First-principles data

1. bare a-HfO₂, reaction RuCp2 → Ru(C5H5)* + C5H5* (RuCp2 = bis(cyclopentadienyl)ruthenium), 1.19 nm² supercell: optB88-vdW//r2SCAN+rVV10 (remark: r2SCAN+rVV10 missed its lab check on barriers; an approximate top, which may be no true saddle; one patch of a glass that a learned potential made) reaction barrier from the adsorbed state 1.67 eV, ETS relative to the separated reactants 0.54 eV
2. amorphous SiO₂ slab terminated by 4.1 F per nm², reaction MoOCl4 → MoOCl3* + Cl* (opening one of the surface's Si-O bonds), 1.45 nm² supercell: ωB97M-V//r2SCAN+rVV10 (remark: r2SCAN+rVV10 missed its lab check on barriers; a higher saddle may lie on the way; one patch of a glass that a learned potential made; the slab has a lower form) reaction barrier from the adsorbed state 1.33 eV, ETS relative to the separated reactants 0.56 eV
3. bare (100) face of TiN, reaction Ru(tmm)(CO)3 → Ru(tmm)(CO)2* + CO* (Ru(tmm)(CO)3 = tricarbonyl(trimethylenemethane)ruthenium) at a full inhibitor layer of isopropanol (bound by iPrOH → C3H7O* + ½ H2; 5.0 per nm²), 1.78 nm² supercell: rev-vdW-DF2//r2SCAN+rVV10 (remark: not checked against measurements; its electronic state is in doubt) reaction barrier from the adsorbed state 2.41 eV
4. amorphous Si₃N₄ with 4.3 NH₂ and 4.3 NH per 100 Å² of surface, reaction C8H18O3P* + H2O → OctPO3H2 + OH* at a full inhibitor layer of octylphosphonic acid (bound by OctPO3H2 + NH2* → PC8H18O3* + NH3; 4.3 per nm²), 1.16 nm² supercell: rev-vdW-DF2//r2SCAN+rVV10 (remark: r2SCAN+rVV10 missed its lab check on layers' densities and losses; its edge-sharing tetrahedra may be unusually reactive; one patch of a glass that a learned potential made; the slab has a lower form) reaction barrier from the adsorbed state 1.05 eV, ETS relative to the separated reactants 0.98 eV, reaction energy with the products still adsorbed, referenced to the separated reactants 0.10 eV, energy of the separated products relative to the separated reactants 1.85 eV, ΔE_des (gaseous product) 1.75 eV
5. bare Ru(0001), reaction CH3S* + H2O → MeSH + OH* at a full inhibitor layer of methanethiol (bound by MeSH → CH3S* + ½ H2; 6.3 per nm²), 1.57 nm² cell: optB88-vdW//r2SCAN+rVV10 (remark: r2SCAN+rVV10 missed its lab check on layers' densities and losses; a higher saddle may lie on the way) reaction barrier from the adsorbed state 1.07 eV, ETS relative to the separated reactants 0.61 eV
6. Si(100)-(2×1), with one NH2 and one H on each dimer, and every NH2 on the same side of the row, reaction N-H* + MoO2Cl2 → N-MoOCl2(OH)*, 1.18 nm² cell: HSE06-D3(BJ)//r2SCAN+rVV10 (remark: r2SCAN+rVV10 missed its lab check on barriers; a spin crossing wasn't calculated; other bonds change too; the saddle may be that of another motion) reaction barrier from the adsorbed state 0.59 eV, ETS relative to the separated reactants -0.76 eV, greatest barrier out of a local minimum on the reaction path 1.21 eV
7. Ru(EtCp)(dmpd)-exposed amorphous Al₂O₃ (7.2 OH·nm⁻²) carrying O-Ru(EtCp)* from reaction with O-H*, with Hdmpd released, reaction Ru(EtCp)* + H2 → RuH(EtCp)* + H* (with that H on an atom that held the fragment), 1.11 nm² supercell: ωB97M-V//r2SCAN+rVV10 (remark: not checked against measurements; a bond of the adsorbed molecule is much longer than in the gas; one patch of a glass that a learned potential made; the slab has a lower form) reaction barrier from the adsorbed state 1.03 eV
8. W(110) with a (2×1) overlayer of 0.5 ML O in threefold hollow sites, reaction C4H9S* → C4H9* + S* at a full inhibitor layer of butanethiol (bound by BuSH → C4H9S* + ½ H2; 5.3 per nm²), 1.70 nm² supercell: optB88-vdW//r2SCAN+rVV10 (remark: r2SCAN+rVV10 missed its lab check on layers' densities and losses) energy barrier to reaction 0.92 eV